We ran DFT-r2SCAN on a self-localized hole in beta-Sr2SiO4 (#14) and found that its energy gain upon self-trapping is 1.06 eV, its energy level above the valence band maximum is 2.66 eV and its lattice distortion energy is 1.60 eV.
We ran r²SCAN on a learned potential's paths on interstitial Ba (Ba_i) diffusion in tetragonal BaTiO3 (ion charge: 2, path: the easiest) and found that its diffusion energy barrier is 0.44 eV.
When the (110) surface of niningerite (MgS) (outermost layer a half-occupied layer of MgS, subsurface MgS) is calculated with DFT-r2SCAN, the mean of the two principal surface stresses (tension positive) is 0.7 N/m.
When the (100) surface of pyroxmangite (MnSiO3) (#2) (outermost layer O (out of MnO3), subsurface Mn (out of MnO), O (out of MnO), MnO2 (out of MnO3) and Si) is calculated with r²SCAN+U, the occupied surface-state level above the bulk VBM is 0.32 eV, the depth of empty surface states below the conduction band minimum is 0.45 eV and the mean of the two principal surface stresses (tension positive) is 1.2 N/m.
We ran DFT-HSE06 on Cl_O in BiScO4 (#65) (at (x, y, z) = (0.31, 0, 0), Wyckoff 4g) (remark: further charges may be stable) and found that its (+/0) defect level above the top of the valence band is 1.74 eV and its donor ionization energy (+/0) is 0.01 eV.
We ran DFT-HSE06 on La migration by the vacancy mechanism in HfO2 (P21/c) (monoclinic, on Hf's site, paired with a vacancy of Hf, charge -5) and found that its migration energy barrier along the [0 0 1] direction is 3.00 eV and its maximum E_saddle among steps that move the dopant is 2.72 eV.
We ran DFT-r2SCAN on a random substitutional alloy of La3Ir0.875Nb0.125O7 (#63) and found that its ΔHf is -2.95 eV per atom.
When the (0001) surface of Sr2RuIrO6 (R-3) (ending in Ir over SrO3) is calculated with DFT-r2SCAN, the work function is 4.62 eV.
We ran r²SCAN with HSE06 band edges on Zr_La in Ba2LaNbO6 (#12) (remark: further charges may be stable) and found that its unpaired-spin count for q = +2 is 1 and its unpaired-spin count for q = +1 is 0.00.
When F on S's site in SrY2S4 (Cmcm) (site 4c at 0 0.45 0.25) is calculated with DFT-HSE06, the (+/0) defect level above the top of the valence band is 2.22 eV and the donor ionization energy (+/0) is 0.02 eV.
We ran r²SCAN with HSE06 band edges on F on O's site in H-type La2Si2O7 (P-1) (site 2i at 0.06 0.98 0.15, in the growth that favours it most) (remark: further charges may be stable) and found that its E_form at the VBM (q = +1) is -3.59 eV, its E_form at the VBM (q = 0) is 2.27 eV and its E_form at the VBM (q = -1) is 6.31 eV.
When the (11-1) surface of TiVO4 (P21/c) (ending in O over TiVO2) is calculated with r²SCAN+U, the occupied surface-state level above the bulk VBM is 0.55 eV and the mean of the two principal surface stresses (tension positive) is 0.8 N/m.